Calculated properties

crystal	case	method	remark	initial-state Al 2p binding-energy shift caused by the defect (one atom 1.9 Å from the defect's centre) [eV]	initial-state Hf 4f binding-energy shift caused by the defect (one atom 2.0 Å from the defect's centre) [eV]	initial-state Hf 4f binding-energy shift caused by the defect (one atom 2.2 Å from the defect's centre) [eV]	initial-state O 1s binding-energy shift caused by the defect (mean over 2 atoms 2.6 Å from the defect's centre) [eV]	initial-state O 1s binding-energy shift caused by the defect (one atom 2.8 Å from the defect's centre) [eV]	initial-state O 1s binding-energy shift caused by the defect (one atom 2.9 Å from the defect's centre) [eV]
m-phase HfO2(001) contacted on both sides by Ti3AlC(001)	interstitial O (1.9 Å into the monoclinic HfO2(001) from the electrode's outer plane; nearest its centre are O at 0.0 Å, Al at 1.9 Å and Hf at 2.0 Å) in a stack	PBEsol on r2SCAN geometries	atoms' shifts narrowly missed their lab check; one small model of the interface; the stack's own moments are left out	0.31	-0.14	0.01	-0.18	0.02	-0.07